[HSE06 with spin–orbit coupling] AgNbTeO6 in P-31c: S_undoped(900 K) = -761 uV/K
[HSE06 with spin–orbit coupling] hexagonal MoAl5 in P6322: S_undoped(600 K) = 5 uV/K
[r²SCAN with spin–orbit coupling] tetragonal BaSrOTe in P4/nmm: Seebeck tensor component Saa at 900 K without doping = -735 uV/K, Seebeck coefficient Sc of the undoped material at 900 K = 738 uV/K
[HSE06 with spin–orbit coupling] Sn3As2Te2S4 in R-3m: Seebeck coefficient Sc of the undoped material at 300 K = -51 uV/K, Seebeck coefficient Sc of the undoped material at 600 K = 45 uV/K, Seebeck coefficient Sc of the undoped material at 900 K = 49 uV/K
[r²SCAN with spin–orbit coupling] monoclinic Ca2VN3 in C2/c: thermopower S at 900 K (undoped, direction of third-highest electrical conductivity) = -24 uV/K
[r²SCAN with spin–orbit coupling] Sr4SbNTe in Cmcm (remark: The undoped crystal's own electrons and holes change the coefficient by 10 μV/K or more up to 10¹⁹ per cm³ at 900 K, and the second set's often at heavier doping and lower temperature too. Those values hang on the gap, and on giving electrons and holes the same relaxation time. r2SCAN usually makes a gap too narrow. HSE06 gives these bands a gap of 1.09 eV): S_undoped(300 K) = -313 uV/K
[r²SCAN with spin–orbit coupling] 1T-HfS2 (remark: The undoped crystal's own electrons and holes change the coefficient by 10 μV/K or more up to 10¹⁸ per cm³ at 900 K, and the second set's often at heavier doping and lower temperature too. Those values hang on the gap, and on giving electrons and holes the same relaxation time. r2SCAN usually makes a gap too narrow. HSE06 gives these bands a gap of 1.84 eV): S_undoped(600 K) = -164 uV/K
[r²SCAN with spin–orbit coupling] ScSbTe3 in Pnma (remark: The undoped crystal's own electrons and holes change the coefficient by 10 μV/K or more up to 10¹⁸ per cm³ at 600 K and up to 10¹⁹ at 900 K, and the second set's often at heavier doping and lower temperature too. Those values hang on the gap, and on giving electrons and holes the same relaxation time. r2SCAN usually makes a gap too narrow. HSE06 gives these bands a gap of 0.95 eV): S_undoped(300 K) = -85 uV/K
[r²SCAN with spin–orbit coupling] monoclinic Be2Si2As3P in C2: S_undoped(600 K) = 10 uV/K
[r²SCAN with spin–orbit coupling] Sr2PbO4-type Cd2SnO4 (remark: The undoped crystal's own electrons and holes change the coefficient by 10 μV/K or more up to 10¹⁸ per cm³ at 900 K, and the second set's often at heavier doping and lower temperature too. Those values hang on the gap, and on giving electrons and holes the same relaxation time. r2SCAN usually makes a gap too narrow. HSE06 gives these bands a gap of 2.05 eV): S_undoped(600 K) = -793 uV/K
[HSE06 with spin–orbit coupling] trigonal Ge2As2Te5 in P-3m1: Seebeck tensor component Saa at 900 K without doping = -82 uV/K, Seebeck coefficient Sc of the undoped material at 900 K = 91 uV/K
[r²SCAN with spin–orbit coupling] orthorhombic Sr3AlSb3 in Cmce (remark: The undoped crystal's own electrons and holes change the coefficient by 10 μV/K or more up to 10¹⁹ per cm³ at 900 K, and the second set's often at heavier doping and lower temperature too. Those values hang on the gap, and on giving electrons and holes the same relaxation time. r2SCAN usually makes a gap too narrow. HSE06 gives these bands a gap of 0.83 eV): Seebeck tensor component Saa at 300 K without doping = -140 uV/K, Seebeck tensor component Saa at 600 K without doping = -4 uV/K, Seebeck tensor component Saa at 900 K without doping = 18 uV/K
[r²SCAN with spin–orbit coupling] Ba2Sn in Pnma (remark: The undoped crystal's own electrons and holes change the coefficient by 10 μV/K or more up to 10¹⁹ per cm³ at 600 K and up to 10²⁰ at 900 K, and the second set's often at heavier doping and lower temperature too. Those values, of which some even have their sign reversed, hang on the gap, and on giving electrons and holes the same relaxation time. r2SCAN usually makes a gap too narrow. HSE06 gives these bands a gap of 0.38 eV): Seebeck coefficient Sc of the undoped material at 900 K = -131 uV/K
[HSE06 with spin–orbit coupling] monoclinic Ag3AsO4 in C2/c: S_undoped(600 K) = -741 uV/K
[HSE06 with spin–orbit coupling] orthorhombic CuRhSnS4 in Imma: Seebeck tensor component Saa at 900 K without doping = -532 uV/K, thermoelectric power of the undoped crystal parallel to the b axis at 900 K = -619 uV/K, Seebeck coefficient Sc of the undoped material at 900 K = -599 uV/K
[r²SCAN with spin–orbit coupling] AsTeSe3 in P21/m (remark: The undoped crystal's own electrons and holes change the coefficient by 10 μV/K or more up to 10²¹ per cm³ at 300 K, up to 10²¹ at 600 K and up to 10²¹ at 900 K, and the second set's often at heavier doping and lower temperature too. Those values hang on the overlap, and on giving electrons and holes the same relaxation time. r2SCAN can close a real gap. HSE06 gives these bands no gap): thermopower S at 300 K (undoped, direction of third-highest electrical conductivity) = -2 uV/K, thermopower S at 600 K (undoped, direction of third-highest electrical conductivity) = -4 uV/K, thermopower S at 900 K (undoped, direction of third-highest electrical conductivity) = 4 uV/K